Calculated properties

We ran r²SCAN+rVV10 on C3H10CuO8 (space group P-1) and found that its elastic tensor component C24 is 9.4 GPa, its elastic tensor component C25 is -1.8 GPa, its elastic tensor component C26 is -5.6 GPa, its elastic tensor component C34 is 2.0 GPa, its elastic tensor component C35 is 4.0 GPa and its elastic tensor component C36 is -4.4 GPa. We ran r²SCAN on Ho3Ni6Si2 (space group Im-3m) and found that its elastic tensor component C11 is 213 GPa, its elastic tensor component C12 is 93.2 GPa and its elastic tensor component C44 is 90.8 GPa. We ran r²SCAN on Co3Ni7 (space group Amm2) and found that its elastic tensor component C11 is 299 GPa, its elastic tensor component C12 is 161 GPa, its elastic tensor component C13 is 187 GPa, its elastic tensor component C22 is 301 GPa, its elastic tensor component C23 is 183 GPa and its elastic tensor component C33 is 305 GPa. When calcium tantalum germanide (CaTaGe) (space group P4/nmm) is calculated with r²SCAN, the elastic tensor component C11 is 113 GPa, the elastic tensor component C12 is 80.4 GPa, the elastic tensor component C13 is 35.3 GPa, the elastic tensor component C33 is 101 GPa, the elastic tensor component C44 is 50.7 GPa and the elastic tensor component C66 is 86.3 GPa. We ran r²SCAN on zirconium gallium nitride (Zr10Ga6N) (space group P-31m) and found that its elastic tensor component C11 is 222 GPa, its elastic tensor component C12 is 99.3 GPa, its elastic tensor component C13 is 82.0 GPa, its elastic tensor component C33 is 149 GPa, its elastic tensor component C44 is 72.0 GPa and its elastic tensor component C15 is 14.3 GPa. We ran r²SCAN on strontium tantalum germanide (SrTaGe3) (space group P63/mmc) and found that its elastic tensor component C11 is 186 GPa, its elastic tensor component C12 is 59.2 GPa, its elastic tensor component C13 is 47.6 GPa, its elastic tensor component C33 is 170 GPa and its elastic tensor component C44 is 63.1 GPa. When cesium titanium telluride (CsTi5Te8) (space group C2/m) is calculated with r²SCAN+rVV10, the elastic tensor component C46 is 5.0 GPa. We ran r²SCAN on SrPd2Al8 (space group C2/m) and found that its elastic tensor component C11 is 142 GPa, its elastic tensor component C12 is 57.7 GPa, its elastic tensor component C13 is 63.8 GPa, its elastic tensor component C22 is 182 GPa, its elastic tensor component C23 is 46.9 GPa and its elastic tensor component C33 is 167 GPa.